Simulation summary

Task: estimate the r2SCAN+rVV10 result for triclinic C7H14Ag2N4S2 (P-1).
Answer: gap slope with pressure 64.6 meV/GPa, computed gap slope with log volume -0.99 eV, computed least direct gap slope with log volume -0.47 eV and hydrostatic bulk modulus 15.3 GPa

Task: estimate the r²SCAN result for BaAg2GeF8 (P2/m).
Answer: gap slope with pressure 34.5 meV/GPa, computed gap slope with log volume -1.11 eV, computed least direct gap slope with log volume -1.11 eV and hydrostatic bulk modulus 32.3 GPa

Q: What does r²SCAN give for trigonal Na2PtF6 (sodium hexafluoroplatinate) (P321)?
A: The gap slope with pressure is 5.6 meV/GPa, the computed gap slope with log volume is -0.19 eV, the computed least direct gap slope with log volume is -0.23 eV and the hydrostatic bulk modulus is 33.4 GPa.

Q: What does r2SCAN+rVV10 give for orthorhombic SrTb2Se4 (Pnma) (remark: 4f levels left out)?
A: The gap slope with pressure is -65.3 meV/GPa, the computed gap slope with log volume is 3.50 eV, the computed least direct gap slope with log volume is 3.54 eV and the hydrostatic bulk modulus is 53.7 GPa.